Simulation summary

InGaZnO4 [P2/m], Ir on Ga's site, Ga and Zn ordered in rows, charge +3, spin 1/2, about Cs symmetry; HSE06; sum of Ga atomic spin populations 0.00 electrons; sum of In atomic spin populations 0.00 electrons; sum of Ir atomic spin populations 0.51 electrons; sum of O atomic spin populations 0.49 electrons; sum of Zn atomic spin populations 0.01 electrons
monoclinic Ga₂O₃, Zn at the Ga position (ZnGa), charge 0, spin 1/2, on the Ga site with 4 O at a mean 1.84 Å, about Cs symmetry; HSE06; sum of Ga atomic spin populations -0.02 electrons; sum of O atomic spin populations 1.00 electrons; sum of Zn atomic spin populations 0.01 electrons
wurtzite GaN, Ti at the Ga position (TiGa), charge 0, spin 1/2, about Cs symmetry; DD-PBE0 on HSE06 geometries; sum of Ga atomic spin populations 0.06 electrons; sum of N atomic spin populations 0.07 electrons; sum of Ti atomic spin populations 0.87 electrons